formula; space group; theory; atomic volume [Å³/atom]
Sn₂BiTaO₆; Amm2; GGA-PBEsol; 16.2
TiMoSe₄; P-3m1; PBE+D3(BJ); 20.3